1. amorphous InGaZnO4 (cooled at 270 K/ps), Zn atom (bonded to 3 O; to 4 O without the defect; 3.02 Å from the defect) at an O vacancy (charge +2; the missing O was bonded to 1 In, 1 Ga and 2 Zn; nearest metals In at 2.4 Å, Zn at 2.4 Å, Ga at 2.6 Å, Zn at 3.0 Å and Zn at 3.2 Å): DFT (r2SCAN) (remark: not checked against measurements; a learned potential made the glass; without the cell's charged background, about 0.2 eV higher per unit of positive charge; with the core hole its sign may differ) Zn 1s XPS binding energy shift (initial-state approximation) referenced to the mean of all Zn sites in the defect-free film 0.83 eV, Zn 1s BE shift (initial state only, same atom, defective minus pristine) 0.01 eV